1. LiBrF4 in C2/c: r2SCAN shifted to the HSE06 gap direct absorption onset at α = 1 μm⁻¹ 6.27 eV, calculated excess of the optical onset over the energy gap 1.38 eV, direct absorption onset at α = 10 μm⁻¹ 6.39 eV, direct optical absorption coefficient α at λ = 589 nm 0.00 per μm, η_max of an ideal 0.5 μm thick solar cell (direct transitions only) 0.0 %
2. CsRaSiO3(OH) in P21: r2SCAN shifted to the HSE06 gap direct absorption onset at α = 1 μm⁻¹ 6.16 eV, calculated excess of the optical onset over the energy gap 0.90 eV, direct absorption onset at α = 10 μm⁻¹ 6.77 eV, direct optical absorption coefficient α at λ = 589 nm 0.00 per μm, η_max of an ideal 0.5 μm thick solar cell (direct transitions only) 0.0 %
3. orthorhombic perovskite CuSeO3: r2SCAN shifted to the HSE06 gap direct absorption onset at α = 1 μm⁻¹ 3.68 eV, calculated excess of the optical onset over the energy gap 0.57 eV, direct absorption onset at α = 10 μm⁻¹ 3.87 eV, direct optical absorption coefficient α at λ = 589 nm 0.00 per μm, η_max of an ideal 0.5 μm thick solar cell (direct transitions only) 0.6 %
4. YAlWO6 in No. 163: r2SCAN shifted to the HSE06 gap direct absorption onset at α = 1 μm⁻¹ 4.81 eV, calculated excess of the optical onset over the energy gap 0.20 eV, direct absorption onset at α = 10 μm⁻¹ 5.02 eV, direct optical absorption coefficient α at λ = 589 nm 0.00 per μm, η_max of an ideal 0.5 μm thick solar cell (direct transitions only) 0.0 %
5. KCu2IBrCl in No. 11: r2SCAN+rVV10 shifted to the HSE06 gap direct absorption onset at α = 1 μm⁻¹ 3.70 eV, calculated excess of the optical onset over the energy gap 0.29 eV, direct absorption onset at α = 10 μm⁻¹ 4.29 eV, direct optical absorption coefficient α at λ = 589 nm 0.00 per μm, η_max of an ideal 0.5 μm thick solar cell (direct transitions only) 0.8 %
6. MgHF3 in P21/m: r2SCAN+rVV10 shifted to the HSE06 gap direct absorption onset at α = 1 μm⁻¹ 9.67 eV, calculated excess of the optical onset over the energy gap 0.09 eV, direct absorption onset at α = 10 μm⁻¹ 10.46 eV, direct optical absorption coefficient α at λ = 589 nm 0.00 per μm, η_max of an ideal 0.5 μm thick solar cell (direct transitions only) 0.0 %
7. Ba3SrCa2W2O12 in No. 1: r2SCAN shifted to the HSE06 gap direct absorption onset at α = 1 μm⁻¹ 4.77 eV, calculated excess of the optical onset over the energy gap 0.34 eV, direct absorption onset at α = 10 μm⁻¹ 4.94 eV, direct optical absorption coefficient α at λ = 589 nm 0.00 per μm, η_max of an ideal 0.5 μm thick solar cell (direct transitions only) 0.0 %
8. K3MnO3Se in No. 161: r2SCAN shifted to the HSE06 gap direct absorption onset at α = 1 μm⁻¹ 2.97 eV, calculated excess of the optical onset over the energy gap 0.00 eV, direct absorption onset at α = 10 μm⁻¹ 3.02 eV, direct optical absorption coefficient α at λ = 589 nm 0.00 per μm, η_max of an ideal 0.5 μm thick solar cell (direct transitions only) 3.8 %
9. NASICON-type Li3In2(PO4)3 in No. 148: r2SCAN shifted to the HSE06 gap direct absorption onset at α = 1 μm⁻¹ 6.75 eV, calculated excess of the optical onset over the energy gap 0.82 eV, direct absorption onset at α = 10 μm⁻¹ 7.29 eV, direct optical absorption coefficient α at λ = 589 nm 0.00 per μm, η_max of an ideal 0.5 μm thick solar cell (direct transitions only) 0.0 %
10. KAg2GaF6 in P21/c: r2SCAN shifted to the HSE06 gap direct absorption onset at α = 1 μm⁻¹ 4.82 eV, calculated excess of the optical onset over the energy gap 0.82 eV, direct absorption onset at α = 10 μm⁻¹ 7.17 eV, direct optical absorption coefficient α at λ = 589 nm 0.00 per μm, η_max of an ideal 0.5 μm thick solar cell (direct transitions only) 0.0 %
11. GeO2 in No. 5: r2SCAN shifted to the HSE06 gap direct absorption onset at α = 1 μm⁻¹ 5.74 eV, calculated excess of the optical onset over the energy gap 0.36 eV, direct absorption onset at α = 10 μm⁻¹ 6.34 eV, direct optical absorption coefficient α at λ = 589 nm 0.00 per μm, η_max of an ideal 0.5 μm thick solar cell (direct transitions only) 0.0 %
12. RbCdRhBr6 in No. 149: r2SCAN+rVV10 shifted to the HSE06 gap direct absorption onset at α = 1 μm⁻¹ 3.21 eV, calculated excess of the optical onset over the energy gap 0.05 eV, direct absorption onset at α = 10 μm⁻¹ 3.31 eV, direct optical absorption coefficient α at λ = 589 nm 0.00 per μm, η_max of an ideal 0.5 μm thick solar cell (direct transitions only) 2.7 %
13. Y2O2Se in P-3m1: r2SCAN shifted to the HSE06 gap direct absorption onset at α = 1 μm⁻¹ 4.05 eV, calculated excess of the optical onset over the energy gap 0.87 eV, direct absorption onset at α = 10 μm⁻¹ 4.80 eV, direct optical absorption coefficient α at λ = 589 nm 0.00 per μm, η_max of an ideal 0.5 μm thick solar cell (direct transitions only) 0.2 %
14. Li3BrCl2 in Fdd2: r2SCAN shifted to the HSE06 gap direct absorption onset at α = 1 μm⁻¹ 6.72 eV, calculated excess of the optical onset over the energy gap 0.09 eV, direct absorption onset at α = 10 μm⁻¹ 7.36 eV, direct optical absorption coefficient α at λ = 589 nm 0.00 per μm, η_max of an ideal 0.5 μm thick solar cell (direct transitions only) 0.0 %
15. BaZn2Sn2O7 in No. 139: r2SCAN shifted to the HSE06 gap direct absorption onset at α = 1 μm⁻¹ 3.60 eV, calculated excess of the optical onset over the energy gap 0.75 eV, direct absorption onset at α = 10 μm⁻¹ 4.53 eV, direct optical absorption coefficient α at λ = 589 nm 0.00 per μm, η_max of an ideal 0.5 μm thick solar cell (direct transitions only) 0.7 %
16. C11H17NO4 in No. 9: r2SCAN+rVV10 shifted to the HSE06 gap direct absorption onset at α = 1 μm⁻¹ 6.30 eV, calculated excess of the optical onset over the energy gap 0.00 eV, direct absorption onset at α = 10 μm⁻¹ 6.36 eV, direct optical absorption coefficient α at λ = 589 nm 0.00 per μm, η_max of an ideal 0.5 μm thick solar cell (direct transitions only) 0.0 %
17. PbSnBr4 in P2/m: r2SCAN+rVV10 shifted to the HSE06 gap direct absorption onset at α = 1 μm⁻¹ 3.17 eV, calculated excess of the optical onset over the energy gap 0.44 eV, direct absorption onset at α = 10 μm⁻¹ 3.68 eV, direct optical absorption coefficient α at λ = 589 nm 0.00 per μm, η_max of an ideal 0.5 μm thick solar cell (direct transitions only) 3.3 %
18. YNpCl6 in No. 5: r2SCAN+rVV10 shifted to the HSE06 gap direct absorption onset at α = 1 μm⁻¹ 3.72 eV, calculated excess of the optical onset over the energy gap 0.13 eV, direct absorption onset at α = 10 μm⁻¹ 4.64 eV, direct optical absorption coefficient α at λ = 589 nm 0.00 per μm, η_max of an ideal 0.5 μm thick solar cell (direct transitions only) 0.5 %
19. Na4RuH6 in No. 167: r2SCAN shifted to the HSE06 gap direct absorption onset at α = 1 μm⁻¹ 3.79 eV, calculated excess of the optical onset over the energy gap 0.37 eV, direct absorption onset at α = 10 μm⁻¹ 4.87 eV, direct optical absorption coefficient α at λ = 589 nm 0.00 per μm, η_max of an ideal 0.5 μm thick solar cell (direct transitions only) 0.4 %
20. Zn3InGaO6 in No. 160: r2SCAN shifted to the HSE06 gap direct absorption onset at α = 1 μm⁻¹ 2.86 eV, calculated excess of the optical onset over the energy gap 0.06 eV, direct absorption onset at α = 10 μm⁻¹ 4.33 eV, direct optical absorption coefficient α at λ = 589 nm 0.00 per μm, η_max of an ideal 0.5 μm thick solar cell (direct transitions only) 5.8 %
21. scheelite-type ZrSiO4: r2SCAN shifted to the HSE06 gap direct absorption onset at α = 1 μm⁻¹ 6.09 eV, calculated excess of the optical onset over the energy gap 0.10 eV, direct absorption onset at α = 10 μm⁻¹ 6.15 eV, direct optical absorption coefficient α at λ = 589 nm 0.00 per μm, η_max of an ideal 0.5 μm thick solar cell (direct transitions only) 0.0 %
22. C24H16CoN10Se2 in No. 2: r2SCAN+rVV10 shifted to the HSE06 gap direct absorption onset at α = 1 μm⁻¹ 3.32 eV, calculated excess of the optical onset over the energy gap 0.45 eV, direct absorption onset at α = 10 μm⁻¹ 3.38 eV, direct optical absorption coefficient α at λ = 589 nm 0.00 per μm, η_max of an ideal 0.5 μm thick solar cell (direct transitions only) 2.4 %
23. C15H15NO5 in No. 2: r2SCAN+rVV10 shifted to the HSE06 gap direct absorption onset at α = 1 μm⁻¹ 3.50 eV, calculated excess of the optical onset over the energy gap 0.09 eV, direct absorption onset at α = 10 μm⁻¹ 3.56 eV, direct optical absorption coefficient α at λ = 589 nm 0.00 per μm, η_max of an ideal 0.5 μm thick solar cell (direct transitions only) 1.2 %
24. K3Zn(NO3)Cl4 in No. 62: r2SCAN shifted to the HSE06 gap direct absorption onset at α = 1 μm⁻¹ 6.31 eV, calculated excess of the optical onset over the energy gap 0.82 eV, direct absorption onset at α = 10 μm⁻¹ 6.58 eV, direct optical absorption coefficient α at λ = 589 nm 0.00 per μm, η_max of an ideal 0.5 μm thick solar cell (direct transitions only) 0.0 %